a-In-Zn-O (cation ratio In:Zn = 1:1), In atom (with a share of the trapped electrons; neighbours O at 2.11, 2.16, 2.16, 2.25 and 2.27 Å; nearest metal In at 2.82 Å; 3.74 Å from the defect) at an O vacancy holding one H (charge -1; as H on metal; the missing O was bonded to 1 In and 3 Zn; nearest metals Zn at 1.8 Å, Zn at 2.1 Å, In at 2.2 Å, Zn at 2.4 Å and Zn at 3.3 Å) | HSE06 on r²SCAN geometries (remark: such values missed their lab check, which had only other elements; a learned potential made the glass; it may ionize in a larger cell; metals trap two of the electrons, and in HSE06 such forms are almost never as stable as charge +1) | quadrupole coupling C_Q of ¹¹⁵In 196 MHz | field-gradient asymmetry η 0.54
amorphous InGaZnO4 of low density (4.75 g/cm³), In atom (bonded to 5 O; 2.20 Å from the defect) at an O vacancy holding one H (charge -1; as H on metal; the missing O was bonded to 3 In; nearest metals In at 2.0 Å, In at 2.2 Å, In at 2.3 Å, Ga at 3.2 Å and Zn at 3.6 Å) | LAK on r²SCAN geometries (remark: such values missed their lab check, which had only other elements; a learned potential made the glass; it may ionize in a larger cell; metals trap two of the electrons, and in HSE06 such forms are almost never as stable as charge +1) | quadrupole coupling C_Q of ¹¹⁵In 331 MHz
amorphous phase of In-Ga-Zn-O with 1:1:2 cation stoichiometry, In atom (bonded to 6 O; 3.08 Å from the defect) at an O vacancy holding two H (charge 0; as two H on metals; the missing O was bonded to 1 In and 3 Zn; nearest metals Zn at 1.8 Å, In at 2.1 Å, Zn at 2.1 Å, Zn at 2.6 Å and Zn at 3.5 Å) | r2SCAN (remark: such values missed their lab check, which had only other elements; a learned potential made the glass) | quadrupole coupling C_Q of ¹¹⁵In -106 MHz | field-gradient asymmetry η 0.57
amorphous phase of In-Ga-Zn-O with 4:2:3 cation stoichiometry, In atom (bonded to 6 O; 3.59 Å from the defect) at interstitial H (charge -1; as H on metal; nearest metals In at 1.8 Å, In at 2.0 Å, Ga at 2.1 Å, In at 2.6 Å and In at 3.5 Å) | LAK on r²SCAN geometries (remark: such values missed their lab check, which had only other elements; a learned potential made the glass; usually not the lowest form at this charge) | quadrupole coupling C_Q of ¹¹⁵In 175 MHz